First-principles data

r2SCAN gives CuNi6Pt in P4/mmm a net magnetization of 0.59 μB/atom. r2SCAN predicts that BaCrO4Sr in P21/m has a net magnetization of 0.29 μB/atom. r2SCAN gives a (001)-oriented film of MoRu6 (about 12 Å thick ({210} on the underlying cubic axes), with Co for the outermost Ru) a net magnetization of 0.25 μB/atom. HSE06 gives InPdU in P-62m a net magnetization of 0.78 μB/atom. In the lab, it shows a saturation moment per atom of 0.1 μB (ZrNiAl type, single crystal, square-up +-++- structure below 8.5 K, neutron diffraction). HSE06 gives the (001) surface of Rb2CuCl2Br2 in Cmce (3.6 Å film) a net magnetization of 0.14 μB/atom. r2SCAN gives the (010) surface of VTaO4 in P21/c (9.4 Å film) a net magnetization of 0.33 μB/atom. HSE06 gives a two-dimensional structure of Co2NbTe3 in P21/m (2 layers) a net magnetization of 0.50 μB/atom. HISS predicts that a (110)-oriented AlNiRh2 surface in Fm-3m (4.2 Å film) has a net magnetization of 0.56 μB/atom. BEEF-vdW predicts that MnNi3Sn8 in P422 has a net magnetization of 0.25 μB/atom. r2SCAN gives the (100) surface of PuOF in P4/nmm (3.9 Å film) a net magnetization of 1.67 μB/atom. PBEsol predicts that the (100) surface of FeRh2Co in I-4m2 (7.3 Å film) has a net magnetization of 1.29 μB/atom. r2SCAN predicts that the (001) surface of AgCuF3 in Pnma (8.3 Å film) (remark: doubtful) has a net magnetization of 0.20 μB/atom. PBEsol gives a (010)-oriented Pd13Rh2 surface in P-1 (11.6 Å film) a net magnetization of 0.00 μB/atom. PBEsol predicts that a (100)-oriented film of manganese aluminum (about 8 Å thick (on the ordered crystal's own axes)) has a net magnetization of 1.22 μB/atom. PBEsol predicts that a (100)-oriented Fe2GePY surface in I4mm (3.9 Å film) has a net magnetization of 0.40 μB/atom. TASK predicts that the (100) surface of FePd2Cu in I4/mmm (9.7 Å film) has a net magnetization of 1.02 μB/atom. AM05 predicts that Fe5Ir7 in Cmmm (remark: not the ground state) has a net magnetization of 0.97 μB/atom. r²SCAN+rVV10 predicts that a (110)-oriented CoFe6NiPt2 surface in P4mm (7.7 Å film) has a net magnetization of 2.16 μB/atom. PBEsol gives the (100) surface of NdRuAsO in P4/nmm (4.0 Å film) a net magnetization of 0.73 μB/atom. r2SCAN gives FeMoV2 in Pmma (remark: doubtful) a net magnetization of 0.16 μB/atom. r²SCAN+SOC predicts that the (110) surface of VCrIrSi in F-43m (4.1 Å film) (remark: doubtful) has a net magnetization of 0.47 μB/atom. PBEsol predicts that Co4Ni5Pt in Amm2 (remark: doubtful: it relaxed to a cell whose proportions differ from the given one's by over 8%) has a net magnetization of 1.03 μB/atom. r²SCAN+rVV10 gives Cr2NbS5Se in Cm a net magnetization of 0.57 μB/atom. HSE06 predicts that a (10-10)-oriented film of CoPd (about 9 Å thick ({211} on the underlying cubic axes), with Pt for the outermost Pd) has a net magnetization of 1.18 μB/atom.